First-principles data

formula; symmetry; functional; result
CaY2Mg3; No. 123; DFT-r2SCAN; "Fermi-level DOS projected onto Ca 3d orbitals (per eV per Ca atom) 0.73; Fermi-level DOS projected onto Y 4d orbitals (per eV per Y atom) 1.49"
HfRh4Si2; No. 62; DFT-r2SCAN; "Fermi-level DOS projected onto Hf 5d orbitals (per eV per Hf atom) 0.58; Fermi-level DOS projected onto Rh 4d orbitals (per eV per Rh atom) 0.42; Fermi-level DOS projected onto Si 3p orbitals (per eV per Si atom) 0.20"